Computed values

According to rMGGAC, MgPbSnTe3 (P3m1) (+3% uniaxial strain along [0001]) (remark: doubtful: the run may have ended in a false, metastable or unconverged electronic or spin state) has a calculated band gap of 0.26 eV.
At the HSE level, rhombohedral Zr2Al3Ni (No. 166) shows a calculated band gap of 0.00 eV.